First-principles data

We ran LAK on r²SCAN geometries on 3C-SiC (F-43m) with Bi on 1.56% of the C sites (7.6×10²⁰ cm⁻³) (periodic array of neutral dopants, at the undoped r2SCAN lattice, no spin-orbit coupling) (remark: the same calculation in HSE06 missed its lab check) and found that its optical effective mass (undoped host with as many electrons in rigid bands) is 0.352 m_e and its unscreened plasma energy (undoped host with as many electrons in rigid bands) is 1.72 eV.
We ran r²SCAN (VASP) on Ag on Au's site at the coherent twin boundary on (111) in Au (Fm-3m) (remark: this method missed its lab check; no larger than its uncertainty) and found that its change in the fault energy per 1% of sites (estimated for a dilute random solution) is 0.0 mJ/m².
When Mo substituting for Si at the coincidence interface of tetragonal MoSi2(110) with β-Si3N4(0001) (Si<sub>3</sub>N<sub>4</sub> strained 3.1% and 2.8% to fit a 3:1 surface-cell match at 29.9°, antisite density one per 0.53 nm²) is calculated with r²SCAN (remark: not checked against measurements; an idealized interface, with no sites tried inside the Si3N4; the fracture surfaces are metastable; includes a transfer of charge that parted faces wouldn't have), the free-surface segregation energy from a substitutional site in bulk MoSi2 (negative if bound) (antisite atom on the Si3N4 fracture surface) is -1.50 eV.
We ran PW6B95-D3(BJ)//ωB97X-D3(BJ) on the product complex (PC) for the ligand exchange Al(CH<sub>3</sub>)<sub>2</sub>Cl(g) + AlH<sub>3</sub>(g) → AlH(CH<sub>3</sub>)Cl(g) + AlH<sub>2</sub>(CH<sub>3</sub>)(g) (spin multiplicity 1) (remark: not checked against measurements) and found that its enthalpy at 298 K relative to the separated reactants is -137.2 kJ/mol.
We ran ωB97M-V//ωB97X-D3(BJ) on the gas-phase dissociation InH(OtBu)⁺ → In(OtBu)⁺ + H (remark: not checked against measurements) and found that its dissociation energy at 0 K is 2.41 eV.
We ran HSE06 on r²SCAN geometries on an O atom (bonded to 1 In and 2 Ga; 2.76 Å from the defect) at an O vacancy holding one H (charge +1; as H on metal; the missing O was bonded to 1 In, 2 Ga and 1 Zn; nearest metals Zn at 1.9 Å, In at 2.0 Å, Ga at 2.4 Å, Ga at 2.9 Å and Ga at 3.2 Å) in amorphous InGaZnO_x (In/Ga/Zn molar ratio 1/2/1) (remark: such values missed their lab check; a learned potential made the glass; includes a lasting rearrangement of the glass) and found that its quadrupole coupling C_Q of ¹⁷O is 5.62 MHz.
When the gas-phase dissociative electron attachment e⁻ + MoOCl(NEt2) → MoCl(NEt2)⁻ + O is calculated with B2GP-PLYP-D3(BJ)//ωB97X-D3(BJ) (remark: not checked against measurements; a ground state's spin is unsure), the thermochemical threshold energy at 0 K is 5.75 eV.
We ran transition-state theory on rev-vdW-DF2//r²SCAN+rVV10 on bis(ethylbenzene)molybdenum adsorbed on a full inhibitor layer of 3-hexyne (bound by hexyne → C6H9* + ½ H2; 3.3 per nm²), less one molecule per cell, on clean molybdenum (110) surface (in-plane cell area 1.54 nm²) (remark: not checked against measurements; a structure isn't fully relaxed; with estimated vibrations) and found that its Arrhenius activation energy of molecular desorption (250 °C) is 0.64 eV, its log10 of the rate constant of molecular desorption in s⁻¹ (150 °C) is 10.8 and its log10 of the rate constant of molecular desorption in s⁻¹ (250 °C) is 12.3.
We ran r²SCAN+rVV10 on tetragonal (P42/nmc) ZrO2 (clamped to the polar phase's (111) plane at -3% biaxial strain, in its own lowest orientation) (remark: the tetragonal cell is distorted, and is tetragonal only on average) and found that its density is 5.864 g/cm³ and its effective polar phonon frequency is 314 cm-1.
We ran rev-vdW-DF2 on the reaction AlF3* → AlF2* + F* on Rh(211) (remark: this method puts whole depositions too far uphill) and found that its reaction energy (each species adsorbed separately) is 0.52 eV.
We ran ωB97X-D3(BJ) on an intermediate species in the formation of MoH(BH<sub>2</sub>O)Cl<sub>3</sub> from MoOCl<sub>3</sub> and BH<sub>3</sub> by gas-phase addition (doublet, with both the old and the new bonds) and found that its B-H distance (bond that the reaction breaks) is 1.31 Å, its B-H Mayer bond order (bond that the reaction breaks) is 0.57, its Mo-H distance (bond that the reaction forms) is 1.92 Å, its Mo-H Mayer bond order (bond that the reaction forms) is 0.37, its B-O distance (bond that the reaction forms) is 1.57 Å and its B-O Mayer bond order (bond that the reaction forms) is 0.66.
When the P21/c monoclinic phase of HfO<sub>2</sub> with Si dopants occupying 6.25% of cation sites (Hf<sub>30</sub>Si<sub>2</sub>O<sub>64</sub> SQS supercell, one configuration, matched to the polar phase's (111) plane at -1% biaxial strain, own lowest-energy orientation) is calculated with DFT-LDA (remark: not checked against measurements; the monoclinic phase is strongly distorted), the shortest edge of the pseudocubic cell is 4.962 Å, the middle edge of the pseudocubic cell is 5.095 Å and the longest edge of the pseudocubic cell is 5.310 Å.
When the gas-phase dissociation ZrCl3(acac)⁺ → ZrCl3 + acac⁺ (rearranged) (acac: acetylacetonato) is calculated with ωB97M-V//ωB97X-D3(BJ) (remark: not checked against measurements), the dissociation energy at 0 K is 4.32 eV.
We ran CCSD(T)//ωB97X-D3(BJ) on the gas-phase dipolar dissociation e⁻ + SiCl → Si⁺ + Cl⁻ + e⁻ (remark: not checked against measurements) and found that its thermochemical threshold energy at 0 K is 8.91 eV.
We ran r²SCAN+rVV10 on the reaction Ru(EtCp)(dmpd) → C14H19Ru* + H* (by C-H scission; Ru(EtCp)(dmpd) = (2,4-dimethylpentadienyl)(ethylcyclopentadienyl)ruthenium) at a full inhibitor layer of butanal (bound by butanal → C4H7O* + ½ H2; 3.8 per nm²) on clean ruthenium (0001) surface (in-plane cell area 1.57 nm²) (remark: not checked against measurements) and found that its transition-state energy (relative to the separated reactants) is 0.65 eV, its activation barrier (from the adsorbed state) is 1.38 eV, its shift of the transition-state energy by the inhibitor (inhibited less uninhibited surface, each at its best site) is 2.30 eV and its reaction energy (from the separated reactants to the adsorbed products) is 0.35 eV.
When atomic F adsorbed on Ge(100)-(2×1), with one Cl on each dimer atom (adsorbate loading of 0.78 per nm²) is calculated with HSE06-D3//r²SCAN+rVV10 (remark: not checked against measurements; a bond of the surface opens), the adsorption energy (negative if bound) is -3.05 eV and the adsorption energy (against half a free F2 molecule) is -2.28 eV.